Calculated properties

## interstitial-type Cu defect near the boundary of non-crystalline Al2O3 on non-crystalline InGaZnO4, 1.2 Å into the amorphous InGaZnO4 from interface 1, bonded to 4 O at charge +3, bonded to 3 O at charge +1, Fermi level at the VBM of amorphous InGaZnO4, against fcc Cu
HSE results
remark: one site in one model; not converged with the cell's size; a hybrid's energy for a metal is a doubtful reference; not checked against measurements
formation energy (charge +3): -3.82 eV

## the reaction Ir(CH2CHCH2)(CO)3* → Ir(CH2CCH2)(CO)3* + H* on Ir(211) precovered with 2.2 CH2CHCH2 per nm², 1.82 nm² cell
RPBE//rev-vdW-DF2 results
energy of the transition state relative to the gas-phase reactant: 0.13 eV
energy of the transition state less that on the clean surface, both relative to the gas: 1.80 eV

## clean wz-ZnO(10-10) surface, C atom (in C4H10AlO; bonded to H, O and 2 C) of the adsorbed product of the step AlMe2(OiPr) → AlMe(OiPr)* + Me*, surface coverage 0.75 nm⁻²
HSE06 ΔSCF on r2SCAN+rVV10 geometries results
remark: not checked against measurements; the product may have lower forms
core-level C 1s binding-energy shift (relative to C bonded to H, O and 2 C in gaseous AlMe2(OiPr)): -0.28 eV

## Cl-passivated Si(111) (one Cl per top-layer Si), one impact of a neutral 25 eV Ar atom, normal incidence, b(Cl) = 1.72 Å and b(Si) = 1.72 Å, with Cl 2.1 Å above the top and Si at it, T_s = 0 K, depth counted from the highest atom of the host, positive below
r2SCAN molecular dynamics results
remark: one trajectory, not a mean
kinetic energy of the projectile (at 1.2 fs): 25.02 eV
kinetic energy of the projectile (at 7.1 fs): 24.96 eV
kinetic energy of the projectile (at 13 fs): 24.38 eV
kinetic energy of the projectile (at 19.1 fs): 21.99 eV
kinetic energy of the projectile (at 25.7 fs): 17.87 eV
kinetic energy of the projectile (at 32.9 fs): 15.55 eV

## amorphous InGaZnO4 with 6.9 OH/nm², band of the bend of OH bonded to Ga and In (the 2nd highest in wavenumber of 3 such; one mode per cell) at the reacting site before the step O-H* + O-SiH2(NEt2)* → (O)2SiH2* + HNEt2 (earlier: SiH2(NEt2)2 binds at O-H and loses NEt2 as HNEt2), cell covering 1.2 square nanometres
r2SCAN+rVV10 results
remark: not checked against measurements; one small patch, and a learned potential made the glass
infrared intensity (per cell, field normal to the surface): 1.4 km/mol

## reactant complex of the gas-phase abstraction Pt(MeCp)(CH3)3 + F → Pt(MeCp)(CH2)(CH3)2 + HF, total electron spin 1/2
PW6B95-D3(BJ)//ωB97X-D3(BJ) results
remark: not checked against measurements
enthalpy at 298 K relative to the separated reactants: -184.2 kJ/mol

## OH adsorbed on GaN(10-10), with one OH on each top Ga and one H on each top N, molecular adsorption, coverage 1.01 nm⁻²
r2SCAN+rVV10 results
remark: not checked against measurements; at best metastable, as a reacted form is lower in r2SCAN+rVV10
adsorption energy (negative if bound): -0.60 eV

## (101) face of alpha-cristobalite SiO2 carrying 4.9 hydroxyls per square nanometre as single silanols, C atom (bonded to 3 H and C; one of 2 alike) of intact adsorbed Mg(EtCp)2, surface coverage 0.61 nm⁻²
HSE06 ΔSCF on r2SCAN+rVV10 geometries results
remark: not checked against measurements
core-level C 1s binding-energy shift (relative to C bonded to 3 H and C in gaseous Mg(EtCp)2, a mean over 2 such atoms): -0.83 eV

## F diffusion along the Σ17 (530)[001] symmetric tilt grain boundary in bcc W
r²SCAN results
remark: this method missed its lab check
energy of the substitutional F above the most stable state of F there: 0.00 eV
energy of the interstitial F above the most stable state of F there: 0.04 eV

## clean anatase TiO2(101) surface, intact adsorbed benzotriazole, surface coverage 0.86 nm⁻²
r2SCAN on r2SCAN+rVV10 geometries results
shift of the vacuum level by the adsorbate (relative to the adsorbate-free surface): -0.85 eV

## selenium-doped SiGe (F-43m) with a dopant concentration of 3.7×10²⁰ atoms/cm³ (1.56% of the silicon replaced), ordered alloy, periodic neutral dopants on -43m-symmetry sites, pristine r2SCAN cell, no SOC
LAK on r2SCAN geometries results
remark: not checked against measurements; its carriers are neither clearly free nor bound
shift of the valence band edge on doping (aligned at the host's cores): -0.043 eV
spectral weight kept by the valence band edge: 98 %
share of the valence band edge on Se: 0.8 %

## amorphous 1:3:2 indium-gallium-zinc oxide, O atom (neighbours Zn at 1.90 Å (which has 4 O), Ga at 1.91 Å (5 O), In at 2.16 Å (5 O); 2.44 Å from the defect) at interstitial H (charge -1; as H on metal; nearest metals In at 1.9 Å, Ga at 1.9 Å, Zn at 2.0 Å, Ga at 3.1 Å and Ga at 3.3 Å)
LAK ΔSCF on r2SCAN geometries results
remark: not checked against measurements; a learned potential made the glass; usually not the lowest form at this charge; without the cell's charged background, about 0.2 eV higher per unit of positive charge
core-level O 1s binding-energy shift (relative to its element's mean in the defect-free film): -1.03 eV